Formula & Space group & Functional & Result \\
\hline
K2NaAu3C6 & No. 12 & r²SCAN & average bond length from Na to its 8 closest atoms 2.867 Å; average bond length from K to its 8 closest atoms 3.016 Å \\
KNa2Au3C6 & No. 12 & r²SCAN & average bond length from Na to its 8 closest atoms 2.815 Å; average bond length from K to its 8 closest atoms 2.927 Å \\
NaAuPbTe2 & No. 13 & r²SCAN & average bond length from Na to its 8 closest atoms 3.241 Å \\